Calculated properties

bare Si0.5Ge0.5(100) slab with surface dimers buckled in a p(2 × 2) pattern, surface Si atom (bonded to 3 Ge, and to N of the adsorbate; 0.4 Å below the adsorbate-free surface's top heavy atom) beside reacted SiMe2(NMe2)2 (split into C4H12NSi (on Ge and Si) and C2H6N (on Si)), coverage = 0.82/nm2 by r2SCAN+rVV10 (remark: one random arrangement of the alloy; other products may be lower) -> shortest bond length Si-Ge 2.38 Å, longest bond length Si-Ge 2.46 Å, bond length Si-N (to the adsorbate) 1.74 Å